Calculated properties

ilmenite-type NaBiO<sub>3</sub> was studied in r2SCAN, where its mean Bader charge on sodium atoms equals 0.89 e, its mean Bader charge on bismuth atoms equals 2.56 e and its mean Bader charge on oxygen atoms equals -1.15 e. CaIn<sub>2</sub>Bi<sub>2</sub> in No. 63 was studied in r2SCAN+rVV10, where its mean Bader charge on calcium atoms equals 1.36 e, its mean Bader charge on indium atoms equals 0.02 e and its mean Bader charge on bismuth atoms equals -0.70 e. Y<sub>2</sub>IrGa<sub>3</sub> in No. 8 was studied in r2SCAN, where its mean Bader charge on yttrium atoms equals 1.67 e, its mean Bader charge on iridium atoms equals -1.89 e and its mean Bader charge on gallium atoms equals -0.49 e. Rh2Pt in Pnma was studied in r2SCAN, where its mean Bader charge on rhodium atoms equals 0.13 e and its mean Bader charge on platinum atoms equals -0.25 e. Ca<sub>2</sub>IrGa<sub>2</sub> in No. 12 was studied in r2SCAN, where its mean Bader charge on calcium atoms equals 1.35 e, its mean Bader charge on iridium atoms equals -1.65 e and its mean Bader charge on gallium atoms equals -0.53 e. Within r2SCAN, Ca<sub>3</sub>Ni<sub>6</sub>IrB<sub>2</sub> in No. 166 is found to have a mean Bader charge on calcium atoms of 1.30 e, a mean Bader charge on nickel atoms of -0.32 e, a mean Bader charge on iridium atoms of -1.37 e and a mean Bader charge on boron atoms of -0.31 e. SrAu2InAl in I-4m2 was studied in r2SCAN, where its mean Bader charge on strontium atoms equals 1.45 e, its mean Bader charge on gold atoms equals -1.56 e, its mean Bader charge on indium atoms equals 0.40 e and its mean Bader charge on aluminum atoms equals 1.28 e. Within r2SCAN, MnZn<sub>6</sub>Ga<sub>2</sub> in No. 12 is found to have a mean Bader charge on manganese atoms of 0.46 e, a mean Bader charge on zinc atoms of -0.01 e and a mean Bader charge on gallium atoms of -0.18 e. Within r2SCAN+rVV10, K3Ca2UTe6 in C2/m, No. 12 is found to have a mean Bader charge on potassium atoms of 0.79 e, a mean Bader charge on calcium atoms of 1.47 e, a mean Bader charge on uranium atoms of 1.81 e and a mean Bader charge on tellurium atoms of -1.19 e. MnGaCr<sub>2</sub>Te<sub>6</sub> in No. 146 was studied in r2SCAN+rVV10, where its mean Bader charge on manganese atoms equals 0.93 e, its mean Bader charge on gallium atoms equals 0.70 e, its mean Bader charge on chromium atoms equals 0.99 e and its mean Bader charge on tellurium atoms equals -0.60 e. Within r2SCAN+rVV10, Cs<sub>2</sub>TiS<sub>3</sub> in No. 63 is found to have a mean Bader charge on cesium atoms of 0.81 e, a mean Bader charge on titanium atoms of 1.83 e and a mean Bader charge on sulfur atoms of -1.15 e. BaMn<sub>2</sub>O(PO<sub>4</sub>)<sub>2</sub> in No. 5 was studied in r2SCAN+U, where its mean Bader charge on barium atoms equals 1.72 e, its mean Bader charge on manganese atoms equals 1.86 e, its mean Bader charge on phosphorus atoms equals 3.86 e and its mean Bader charge on oxygen atoms equals -1.46 e. BiCu3O2(SeO3)2Br in Pmmn was studied in r2SCAN+U+rVV10, where its mean Bader charge on bismuth atoms equals 2.09 e, its mean Bader charge on copper atoms equals 1.21 e, its mean Bader charge on selenium atoms equals 2.08 e, its mean Bader charge on bromine atoms equals -0.70 e and its mean Bader charge on oxygen atoms equals -1.15 e. CsFe<sub>2</sub>As<sub>2</sub> in No. 139 was studied in r2SCAN, where its mean Bader charge on cesium atoms equals 0.75 e, its mean Bader charge on iron atoms equals 0.59 e and its mean Bader charge on arsenic atoms equals -0.97 e. Within r2SCAN, Ba<sub>2</sub>CoRhGa<sub>6</sub> in No. 166 is found to have a mean Bader charge on barium atoms of 1.17 e, a mean Bader charge on cobalt atoms of -0.57 e, a mean Bader charge on rhodium atoms of -1.03 e and a mean Bader charge on gallium atoms of -0.12 e. Within r2SCAN, Pd3Bi in Pmmn is found to have a mean Bader charge on palladium atoms of -0.21 e and a mean Bader charge on bismuth atoms of 0.63 e. BaPtAl in No. 62 was studied in r2SCAN, where its mean Bader charge on barium atoms equals 1.23 e, its mean Bader charge on platinum atoms equals -2.60 e and its mean Bader charge on aluminum atoms equals 1.37 e. Within r2SCAN+rVV10, RbZrP<sub>2</sub>Se<sub>7</sub> in No. 5 is found to have a mean Bader charge on rubidium atoms of 0.86 e, a mean Bader charge on zirconium atoms of 1.92 e, a mean Bader charge on phosphorus atoms of 0.49 e and a mean Bader charge on selenium atoms of -0.54 e. Within r2SCAN+rVV10, ordered Mg<sub>0.5</sub>Cd<sub>0.5</sub>Te in No. 38 is found to have a mean Bader charge on magnesium atoms of 1.61 e, a mean Bader charge on cadmium atoms of 0.54 e and a mean Bader charge on tellurium atoms of -1.08 e. CsPTeSe<sub>3</sub> in No. 12 was studied in r2SCAN+rVV10, where its mean Bader charge on cesium atoms equals 0.80 e, its mean Bader charge on phosphorus atoms equals 0.42 e, its mean Bader charge on tellurium atoms equals 0.16 e and its mean Bader charge on selenium atoms equals -0.46 e. PdV<sub>2</sub>S<sub>4</sub> in No. 2 was studied in r2SCAN, where its mean Bader charge on palladium atoms equals 0.41 e, its mean Bader charge on vanadium atoms equals 1.52 e and its mean Bader charge on sulfur atoms equals -0.86 e. Within r2SCAN, Sc<sub>5</sub>Rh<sub>4</sub>Sn in No. 123 is found to have a mean Bader charge on scandium atoms of 1.54 e, a mean Bader charge on rhodium atoms of -1.65 e and a mean Bader charge on tin atoms of -1.08 e. Within r2SCAN, LaAl5 in P6/mmm is found to have a mean Bader charge on lanthanum atoms of 1.29 e and a mean Bader charge on aluminum atoms of -0.26 e. NiPd<sub>3</sub>Ge<sub>2</sub> in No. 72 was studied in r2SCAN, where its mean Bader charge on nickel atoms equals -0.04 e, its mean Bader charge on palladium atoms equals -0.22 e and its mean Bader charge on germanium atoms equals 0.35 e.